Calculated properties

compound & symmetry & system & theory & mean electron mass [electron masses] \\
\hline
Ti2ZrBa3O9 & Amm2 & at 12 GPa & r²SCAN & 0.64 \\